First-principles data

DFT-PBE run on ordered Ta0.5Nb0.5C (space group No. 187), ε_biax = +1.5% in the (0001) plane finished: electronic density of states near the Fermi level (within about 0.2 eV) = 0.873 states/eV per atom, elastic strain energy = 9.373 meV/atom, mean in-plane stress σ∥ (positive = tensile) = 8.445 GPa
DFT-PBEsol run on InTl3C3 (space group P-6m2) finished: electronic density of states near the Fermi level (within about 0.2 eV) = 0.196 states/eV per atom